## Ga$_{2}$CS (space group P3m1), neutral gallium vacancy (3-fold site), (0001) biaxial strain ε = +2% (indexed on the ordered crystal's axes), 36 atoms per cell
DFT (PBE) results
remark: doubtful
total spin magnetic moment of the cell: 0.500 Bohr magnetons
maximum local spin moment: 0.043 Bohr magnetons

## CuBiOTe(100) slab (space group P4/nmm), t$_{film}$ = 6.1 Å
r2SCAN meta-GGA results
remark: doubtful
density of states within about 0.2 eV of the Fermi energy: 0.149 states/eV per atom